Formula  Symmetry  System  Functional  E_sol(Fe_C) [eV]  Solution energy of Fe on the C site at saturation [eV]  Misfit volume of substitutional iron on the carbon sublattice [Å^3]
ZrTi2C2  R-3m  dilute Fe solute  LDA  0.16  1.02  4.1